LaC₈ (P6/mmm) by GGA-PBEsol → elastic stiffness constant C33 201.3 GPa, elastic stiffness constant C44 19.99 GPa, ν_H 0.264
Y₂ZrN₃ (P3̄m1) by GGA-PBEsol → elastic stiffness constant C33 391.6 GPa, elastic stiffness constant C44 156.6 GPa, ν_H 0.208, longitudinal sound speed in the polycrystalline material 7.857 km s⁻¹, v_t (polycrystal) 4.771 km s⁻¹, θ_D from elastic constants 662.6 K
Hf₄FeGa (P4/mcc) by GGA-PBEsol → elastic stiffness constant C33 133.5 GPa, elastic stiffness constant C44 38.85 GPa, ν_H 0.346, longitudinal sound speed in the polycrystalline material 3.643 km s⁻¹, v_t (polycrystal) 1.769 km s⁻¹, θ_D from elastic constants 223.8 K
HfZr₃Sb₂P₂ (P3m1) by r²SCAN → elastic stiffness constant C33 210.1 GPa, elastic stiffness constant C44 113.7 GPa, ν_H 0.251, longitudinal sound speed in the polycrystalline material 5.426 km s⁻¹, v_t (polycrystal) 3.127 km s⁻¹, θ_D from elastic constants 374.0 K
Ti3NbCo2 (P4/mmm) by r²SCAN → elastic stiffness constant C33 199.4 GPa, elastic stiffness constant C44 69.56 GPa, ν_H 0.359, longitudinal sound speed in the polycrystalline material 5.954 km s⁻¹, v_t (polycrystal) 2.789 km s⁻¹, θ_D from elastic constants 384.2 K
La₃RhAg₂In₃ (P6̄2m) by GGA-PBEsol → elastic stiffness constant C33 100.5 GPa, elastic stiffness constant C44 35.79 GPa, ν_H 0.347, longitudinal sound speed in the polycrystalline material 3.575 km s⁻¹, v_t (polycrystal) 1.730 km s⁻¹, θ_D from elastic constants 200.4 K
AuCuIn (I4mm) by GGA-PBEsol → elastic stiffness constant C33 169.2 GPa, elastic stiffness constant C44 39.61 GPa, ν_H 0.420
In₅Te₂Se₂S (R3m) by r²SCAN → elastic stiffness constant C33 34.55 GPa, elastic stiffness constant C44 12.60 GPa, ν_H 0.349, longitudinal sound speed in the polycrystalline material 2.956 km s⁻¹, v_t (polycrystal) 1.422 km s⁻¹, θ_D from elastic constants 158.8 K
Y₄Ga₂N (I4/mmm) by GGA-PBEsol → elastic stiffness constant C33 128.3 GPa, elastic stiffness constant C44 17.71 GPa, ν_H 0.301, longitudinal sound speed in the polycrystalline material 4.860 km s⁻¹, v_t (polycrystal) 2.595 km s⁻¹, θ_D from elastic constants 305.4 K
ZrV₂Ga₄ (I4/mmm) by HSE → elastic stiffness constant C33 284.7 GPa, elastic stiffness constant C44 82.07 GPa, ν_H 0.232, longitudinal sound speed in the polycrystalline material 6.119 km s⁻¹, v_t (polycrystal) 3.615 km s⁻¹, θ_D from elastic constants 481.1 K
TaTi₂SiC₄ (P3m1) by GGA-PBEsol → elastic stiffness constant C33 291.6 GPa, elastic stiffness constant C44 39.55 GPa, ν_H 0.356, longitudinal sound speed in the polycrystalline material 6.808 km s⁻¹, v_t (polycrystal) 3.218 km s⁻¹, θ_D from elastic constants 464.5 K
Mo₄GaGeC₂ (P6̄m2) by GGA-PBEsol → elastic stiffness constant C33 332.3 GPa, elastic stiffness constant C44 129.9 GPa, ν_H 0.300, longitudinal sound speed in the polycrystalline material 6.338 km s⁻¹, v_t (polycrystal) 3.385 km s⁻¹, θ_D from elastic constants 478.2 K
Ca₂VIr₃ (P6₃/mmc) by GGA-PBEsol → elastic stiffness constant C33 251.9 GPa, elastic stiffness constant C44 39.36 GPa, ν_H 0.327, longitudinal sound speed in the polycrystalline material 4.665 km s⁻¹, v_t (polycrystal) 2.368 km s⁻¹, θ_D from elastic constants 306.3 K
Y4Au3Zn (P4/mmm) by GGA-PBEsol → elastic stiffness constant C33 127.7 GPa, elastic stiffness constant C44 39.24 GPa, ν_H 0.319, longitudinal sound speed in the polycrystalline material 3.772 km s⁻¹, v_t (polycrystal) 1.944 km s⁻¹, θ_D from elastic constants 230.6 K
HfTaSi (P4/mbm) by r²SCAN → elastic stiffness constant C33 317.8 GPa, elastic stiffness constant C44 155.8 GPa, ν_H 0.212, longitudinal sound speed in the polycrystalline material 5.324 km s⁻¹, v_t (polycrystal) 3.217 km s⁻¹, θ_D from elastic constants 410.8 K
NaLiPbGeCl6 (R3) by GGA-PBEsol → elastic stiffness constant C33 20.56 GPa, elastic stiffness constant C44 8.39 GPa, highest phonon frequency at q = 0 for the cell used in the calculation 257.6 cm^-1, mixing energy relative to Li₂PbGeCl₆ and Na₂PbGeCl₆ in the R3 structure 6.566 meV atom⁻¹, ν_H 0.325, longitudinal sound speed in the polycrystalline material 2.706 km s⁻¹